orthorhombic AgAlZn2 (Pmmm) by r²SCAN → permittivity at 633 nm (ε1) -27, permittivity at 633 nm (ε2) 25
tetragonal La2MgRh3Si4 (P-4m2) by r²SCAN → reflectance (450 nm) 40 %, reflectance (550 nm) 45 %, reflectance (633 nm) 51 %, reflectance (650 nm) 52 %
tetragonal Ca2CuRh4Sb3 (P-4m2) by r²SCAN → absorption of a small sphere in water (400 to 700 nm) 23 μm²/μm³, absorption of a small sphere in water (700 to 1350 nm) 6.1 μm²/μm³
monoclinic KO8P2W (P21/c) by r²SCAN+U → electron effective mass 13.00 electron masses
orthorhombic C11H10Cl2N2O9 (P21212) by HSE → calculated band gap 4.45 eV
monoclinic In4Y3Zn2 (C2/m) by r²SCAN → shear modulus 47.9 GPa, Young's modulus 117 GPa, Poisson ratio 0.22, density 6.75 g/cm³, hydrostatic bulk modulus 67.3 GPa, universal anisotropy index 0.41
monoclinic CaF7Ta (P21/m) by r²SCAN → volume 12.1 Å³ per atom
fcc Fe (Fm-3m) by r²SCAN+SOC → orbital moments (spins along a, Fe) 0.044 μB
hexagonal AlLaPdPt (P-6m2) by r²SCAN → field gradient Vzz (Pd) 6.41 ×10²¹ V/m², field gradient's asymmetry (Pd) 0.00, quadrupole coupling size (Pd) 102 MHz, highest NQR line (Pd) 30.7 MHz, field gradient Vzz (Al) 3.41 ×10²¹ V/m², field gradient's asymmetry (Al) 0.00
tetragonal Ru2ScSn (P4/mmm) by r²SCAN → shear modulus 89.6 GPa, Young's modulus 231 GPa, Poisson ratio 0.29, density 9.39 g/cm³, hydrostatic bulk modulus 184 GPa, universal anisotropy index 0.05
tetragonal CrHfO6Sr2 (I4/m) by r²SCAN+U → sizes of spin moments (with spin-orbit coupling, Cr) 1.66 μB
β-F4Hf by r²SCAN → electron mass (along b) 1.1 m_e, electron mass (at 17° from c) 1.2 m_e, electron mass (at 17° from the normal to the bc plane) 1.5 m_e
tetragonal Li4N2Ra (I41/amd) by r²SCAN → calculated least direct gap 0.97 eV, calculated band gap with spin-orbit coupling 0.56 eV
Li2NiO2 (P-3m1) by r²SCAN+U → electrons per atom (filled shells, Ni 3d) 8.2, band centre from the valence band top (filled shells, Ni 3d) -2.69 eV, electrons per atom (filled shells, O 2p) 5.4, band centre from the valence band top (filled shells, O 2p) -2.37 eV
orthorhombic C5H9NO4 (Ibam) by r²SCAN+rVV10 → mean Bader basin volume (C) 8.2 Å³, mean Bader basin volume (H) 4.3 Å³, mean Bader basin volume (O) 16.9 Å³, mean Bader basin volume (N) 14.3 Å³
orthorhombic Al2CuSr (Cmcm) by r²SCAN → electrons per atom (filled shells, Cu 3d) 9.7, band centre from the Fermi level (filled shells, Cu 3d) -3.73 eV, electrons per atom (filled shells, Al 3p) 2.7, band centre from the Fermi level (filled shells, Al 3p) -2.60 eV